Relaxed structures from a DFT study of the step HfCl4 → HfCl3* + Cl* on bare bixbyite In2O3(111)

They can include metastable forms, forms that only their symmetry keeps from distorting, and reference structures, such as a clean host or a free molecule. Many lattices were held, and may come from another functional. Learned potentials proposed many of the starting structures, and made any amorphous part.

A slab (4 Cl, 1 Hf, 48 In and 72 O atoms), relaxed in r2SCAN+rVV10 with the first 40 atoms held:
125
Lattice="14.3236 0 0 -7.1618 12.4046 0 0 0 21" pbc="T T F"
O -0.072 6.263 4.75
O 1.769 9.211 4.75
O -1.705 9.331 4.75
O 3.417 6.01 5.119
O -3.668 6.436 5.12
O 0.243 12.359 5.119
O 8.788 2.981 5.218
O 5.347 3.3 5.218
O 7.343 6.12 5.218
O 10.505 0.03 5.258
O 1.933 3.287 5.258
O 9.039 9.083 5.258
In -0.003 8.268 5.534
In 6.966 1.944 5.607
In 9.152 5.06 5.607
In 5.36 5.396 5.607
In -1.804 5.543 5.716
In 3.259 8.071 5.715
In -1.462 11.191 5.716
In 1.517 5.307 5.843
In -3.327 8.433 5.844
In 1.802 11.065 5.843
In 10.611 2.016 5.854
In 3.6 2.203 5.855
In 7.268 8.181 5.855
O 1.904 0.682 6.122
O 12.776 1.308 6.12
In 0.326 2.225 6.083
O 6.798 10.41 6.123
In -5.4 11.005 6.083
In 5.066 11.575 6.083
O 5.116 0.781 6.345
O 11.084 4.04 6.345
O 5.277 7.579 6.345
O -0.346 4.232 6.604
O 3.665 9.989 6.604
O -3.326 10.585 6.604
O 1.596 7.308 6.819
O -1.633 7.364 6.82
O 0.03 10.132 6.819
O 7.228 2.202 7.7
O 5.476 5.053 7.707
O 8.809 5.168 7.711
O 10.51 1.823 7.98
O 3.479 2.385 7.984
O 7.49 8.202 7.986
O 1.927 4.861 8.118
O -3.908 8.301 8.133
O 1.987 11.649 8.123
O 0.301 1.976 8.227
O -5.607 11.175 8.25
O 5.28 11.674 8.217
In 5.347 1.288 8.516
In 12.561 1.36 8.548
In 10.522 4.004 8.51
In 5.586 7.117 8.531
In 6.846 10.204 8.547
In 2.043 0.87 8.634
In 0.019 4.119 8.749
In 7.177 4.139 8.742
In -3.581 10.341 8.744
In 3.579 10.331 8.727
In 8.697 1.156 8.925
In 3.823 4.297 8.907
In 1.746 6.914 8.892
In -2.029 7.423 8.891
In 0.306 10.457 8.874
In 8.974 6.989 8.962
O 1.891 9.021 9.245
O -1.566 9.524 9.249
O -1.935 3.401 9.319
O -0.315 6.22 9.287
O 5.182 9.031 9.332
O -3.291 12.403 9.391
O 6.8 0.047 9.466
O 10.845 5.889 9.489
O 3.8 6.466 9.503
O 5.57 3.087 9.74
O 8.881 3.237 9.757
O 7.107 6.083 9.759
O 12.685 0.925 10.6
O 7.091 10.506 10.625
O 1.613 1.104 10.731
O 0.297 3.884 10.935
O -3.83 10.094 10.867
O 3.579 10.657 10.892
O 9.007 0.701 11.027
O 3.326 4.184 10.958
O 9.196 7.503 11.132
O 1.528 6.983 11.237
O 0.377 10.272 11.338
O -1.884 7.576 11.368
In 2.094 9.095 11.4
In -1.754 9.655 11.397
In -1.605 2.973 11.543
In -0.285 5.996 11.464
In 7.063 0.08 11.621
In 10.723 6.088 11.628
In 5.351 9.54 11.609
In 10.936 0.173 11.717
In 3.601 6.171 11.719
In -3.803 12.286 11.65
In -7.12 12.395 11.669
In 5.213 3.221 11.847
In 8.639 9.488 11.763
In 1.926 2.914 11.894
In 8.945 2.891 11.874
In 7.335 6.327 11.871
O -1.947 4.972 12.198
O 3.801 8.21 12.219
O -1.87 11.584 12.222
O 6.994 2.138 12.264
O 10.897 2.254 12.297
O 8.969 4.986 12.255
O 5.526 5.29 12.258
O 3.705 1.855 12.411
O 6.923 8.339 12.377
O -5.476 11.397 12.639
O 5.492 11.617 12.803
O -0.456 1.711 13.012
Cl 1.934 4.837 13.589
Cl 3.054 12.277 14.237
Hf 12.712 0.707 14.284
Cl 11.966 2.563 15.544
Cl 6.95 12.02 15.771

A slab (4 Cl, 1 Hf, 48 In and 72 O atoms), relaxed in rev-vdW-DF2 with the first 40 atoms held:
125
Lattice="14.3236 0 0 -7.1618 12.4046 0 0 0 21" pbc="T T F"
O -0.072 6.263 4.75
O 1.769 9.211 4.75
O -1.705 9.331 4.75
O 3.417 6.01 5.119
O -3.668 6.436 5.12
O 0.243 12.359 5.119
O 8.788 2.981 5.218
O 5.347 3.3 5.218
O 7.343 6.12 5.218
O 10.505 0.03 5.258
O 1.933 3.287 5.258
O 9.039 9.083 5.258
In -0.003 8.268 5.534
In 6.966 1.944 5.607
In 9.152 5.06 5.607
In 5.36 5.396 5.607
In -1.804 5.543 5.716
In 3.259 8.071 5.715
In -1.462 11.191 5.716
In 1.517 5.307 5.843
In -3.327 8.433 5.844
In 1.802 11.065 5.843
In 10.611 2.016 5.854
In 3.6 2.203 5.855
In 7.268 8.181 5.855
O 1.904 0.682 6.122
O 12.776 1.308 6.12
In 0.326 2.225 6.083
O 6.798 10.41 6.123
In -5.4 11.005 6.083
In 5.066 11.575 6.083
O 5.116 0.781 6.345
O 11.084 4.04 6.345
O 5.277 7.579 6.345
O -0.346 4.232 6.604
O 3.665 9.989 6.604
O -3.326 10.585 6.604
O 1.596 7.308 6.819
O -1.633 7.364 6.82
O 0.03 10.132 6.819
O 7.229 2.2 7.727
O 5.469 5.05 7.733
O 8.808 5.174 7.737
O 10.507 1.827 7.999
O 3.48 2.385 8.005
O 7.487 8.197 8.007
O 1.925 4.865 8.146
O 0.296 1.977 8.25
O -3.907 8.302 8.163
O 1.985 11.649 8.152
O 5.284 11.665 8.24
O -5.603 11.178 8.274
In 5.353 1.288 8.544
In 10.517 4.011 8.538
In 12.555 1.35 8.596
In 5.582 7.111 8.559
In 6.857 10.201 8.607
In 2.041 0.877 8.692
In 0.014 4.122 8.782
In 7.174 4.14 8.791
In -3.581 10.345 8.784
In 3.58 10.329 8.76
In 1.745 6.921 8.92
In -2.026 7.415 8.91
In 0.293 10.458 8.897
In 8.703 1.156 8.981
In 3.812 4.291 8.973
In 8.97 6.995 9.022
O 1.881 9.027 9.3
O -1.567 9.513 9.314
O 3.88 0.001 9.443
O -1.942 3.401 9.365
O -0.316 6.227 9.351
O 5.182 9.025 9.387
O 6.804 0.048 9.534
O 10.844 5.893 9.559
O 3.798 6.462 9.566
O 5.563 3.085 9.805
O 8.886 3.239 9.823
O 7.102 6.085 9.828
O 12.675 0.921 10.666
O 7.101 10.492 10.704
O 1.62 1.098 10.805
O -3.837 10.11 10.931
O 0.291 3.886 10.984
O 3.308 4.174 11.047
O 3.585 10.651 10.953
O 9.014 0.711 11.107
O 9.187 7.502 11.209
O 1.535 6.986 11.297
O 0.368 10.28 11.434
O -1.881 7.569 11.485
In 2.083 9.101 11.482
In -1.76 9.649 11.487
In -1.611 2.974 11.601
In -0.277 5.995 11.566
In 7.062 0.077 11.711
In 10.731 6.094 11.722
In 5.351 9.527 11.694
In -3.807 12.29 11.743
In 10.934 0.158 11.825
In 3.588 6.173 11.802
In -7.121 12.393 11.758
In 5.201 3.215 11.932
In 8.647 9.483 11.879
In 1.889 2.912 12.02
In 8.953 2.891 11.962
In 7.327 6.323 11.966
O -1.944 4.962 12.319
O 3.788 8.216 12.343
O -1.876 11.581 12.344
O 6.992 2.137 12.372
O 10.913 2.243 12.44
O 8.973 4.987 12.368
O 5.511 5.29 12.369
O 6.922 8.339 12.518
O 3.683 1.858 12.552
O -5.477 11.397 12.769
O 5.493 11.633 12.91
O -0.424 1.741 13.095
Cl 1.838 4.863 13.691
Hf 12.708 0.766 14.386
Cl 3.068 12.294 14.382
Cl 11.993 2.639 15.644
Cl 6.941 12.079 15.888

A slab (4 Cl, 1 Hf, 48 In and 72 O atoms), relaxed in PBEsol with the first 40 atoms held:
125
Lattice="14.3236 0 0 -7.1618 12.4046 0 0 0 21" pbc="T T F"
O -0.072 6.263 4.75
O 1.769 9.211 4.75
O -1.705 9.331 4.75
O 3.417 6.01 5.119
O -3.668 6.436 5.12
O 0.243 12.359 5.119
O 8.788 2.981 5.218
O 5.347 3.3 5.218
O 7.343 6.12 5.218
O 10.505 0.03 5.258
O 1.933 3.287 5.258
O 9.039 9.083 5.258
In -0.003 8.268 5.534
In 6.966 1.944 5.607
In 9.152 5.06 5.607
In 5.36 5.396 5.607
In -1.804 5.543 5.716
In 3.259 8.071 5.715
In -1.462 11.191 5.716
In 1.517 5.307 5.843
In -3.327 8.433 5.844
In 1.802 11.065 5.843
In 10.611 2.016 5.854
In 3.6 2.203 5.855
In 7.268 8.181 5.855
O 1.904 0.682 6.122
O 12.776 1.308 6.12
In 0.326 2.225 6.083
O 6.798 10.41 6.123
In -5.4 11.005 6.083
In 5.066 11.575 6.083
O 5.116 0.781 6.345
O 11.084 4.04 6.345
O 5.277 7.579 6.345
O -0.346 4.232 6.604
O 3.665 9.989 6.604
O -3.326 10.585 6.604
O 1.596 7.308 6.819
O -1.633 7.364 6.82
O 0.03 10.132 6.819
O 7.226 2.198 7.706
O 5.478 5.059 7.711
O 8.814 5.166 7.717
O 10.511 1.825 7.984
O 3.48 2.384 7.987
O 7.487 8.2 7.99
O 1.926 4.861 8.126
O -3.905 8.3 8.141
O 1.986 11.647 8.133
O 0.298 1.975 8.231
O 5.281 11.671 8.22
O -5.604 11.173 8.252
In 5.348 1.292 8.518
In 10.523 4.001 8.513
In 5.588 7.119 8.534
In 2.042 0.868 8.641
In 12.558 1.356 8.567
In 6.848 10.203 8.561
In 7.179 4.139 8.743
In 3.581 10.335 8.737
In 0.017 4.115 8.755
In -3.583 10.341 8.751
In 8.698 1.155 8.939
In 3.827 4.3 8.913
In 1.749 6.911 8.898
In -2.03 7.423 8.898
In 0.306 10.457 8.881
In 8.975 6.987 8.973
O -1.935 3.397 9.334
O -0.314 6.218 9.293
O 1.894 9.021 9.252
O 5.183 9.033 9.346
O -1.569 9.525 9.256
O 3.87 -0.001 9.398
O 6.803 0.051 9.476
O 10.843 5.888 9.5
O 3.802 6.464 9.515
O 5.57 3.092 9.742
O 8.88 3.23 9.76
O 7.111 6.084 9.763
O 12.677 0.927 10.627
O 7.089 10.505 10.644
O 1.613 1.1 10.75
O -3.831 10.1 10.882
O 3.58 10.66 10.912
O 0.291 3.882 10.953
O 3.34 4.184 10.97
O 9.005 0.709 11.057
O 1.53 6.981 11.244
O 9.191 7.498 11.153
O 0.374 10.274 11.347
O -1.886 7.572 11.373
In 2.094 9.095 11.405
In -1.753 9.654 11.404
In -0.288 5.996 11.467
In 7.051 0.083 11.628
In -1.61 2.971 11.567
In 10.723 6.081 11.64
In 5.348 9.537 11.629
In 3.602 6.173 11.736
In -3.805 12.285 11.663
In -7.124 12.396 11.7
In 10.938 0.176 11.764
In 8.634 9.488 11.78
In 1.934 2.918 11.903
In 8.938 2.891 11.881
In 5.215 3.224 11.854
In 7.336 6.327 11.881
O -1.943 4.976 12.234
O 6.988 2.138 12.289
O 10.889 2.262 12.342
O 8.97 4.984 12.276
O 5.528 5.293 12.283
O 3.791 8.212 12.252
O -1.871 11.577 12.254
O 3.707 1.855 12.434
O 6.924 8.339 12.409
O -5.475 11.394 12.667
O 5.492 11.598 12.831
O -0.471 1.709 13.045
Cl 1.957 4.839 13.588
Hf 12.724 0.688 14.328
Cl 3.092 12.297 14.289
Cl 12.004 2.494 15.655
Cl 6.975 11.994 15.79
